{"compound": "rhombohedral ZrSn3Se8 (zirconium tin selenide)", "space_group": "R-3m", "method": "GGA-PBEsol", "shear modulus (VRH average) [GPa]": 16.62, "isotropic Young's modulus in the Voigt–Reuss–Hill (VRH) scheme [GPa]": 42.48, "single-crystal elastic constant C11 [GPa]": 56.40, "single-crystal elastic constant C12 [GPa]": 20.12, "single-crystal elastic constant C13 [GPa]": 19.21, "single-crystal elastic constant C33 [GPa]": 57.19}
{"compound": "tetragonal CdLi2SiSe4", "space_group": "I-4", "method": "PET-MAD-S 1.6 (machine-learned potential)", "shear modulus (VRH average) [GPa]": 15.82, "isotropic Young's modulus in the Voigt–Reuss–Hill (VRH) scheme [GPa]": 41.26, "single-crystal elastic constant C11 [GPa]": 49.17, "single-crystal elastic constant C12 [GPa]": 23.66, "single-crystal elastic constant C13 [GPa]": 30.53, "single-crystal elastic constant C33 [GPa]": 49.54}